BiSi3 [Im-3m]
functional: revPBE
remark: doubtful: it includes the strain energy of another functional's geometry
mixing enthalpy (reference states: Si and Bi, both in space group Pm3̄m): 341.4 meV/atom

Bi5Si3 [Pm-3m]
functional: PET-OMat-S (machine-learned potential)
remark: doubtful: the cell and its end members may not have kept one structure
mixing enthalpy (reference states: Si and Bi, both in space group Pm3̄m): 280.4 meV/atom